compound & space group & theory & mixing enthalpy with respect to Fmmm Fe₄Ni and Fmmm W₄Ni [meV/atom] \\
\hline
Ni₂W₇Fe & No. 38 & EAM (force field) & -37.36 \\